DFT results

Compound & Symmetry & System & Theory & Result \\
\hline
Hf2SSe2Te & P3m1, No. 156 & +2.4% biaxial strain parallel to (0001) & DFT-LDA & density of states within about 0.2 eV of the Fermi energy 0.152 states/eV per atom \\
ZnSnTe2 & P-6m2, No. 187 & - & r2SCAN+rVV10 & length of lattice vector a 4.272 Å; unit cell dimension c 18.91 Å; theoretical density 4.882 g cm⁻³; nearest-neighbor distance averaged over all atoms 2.734 Å \\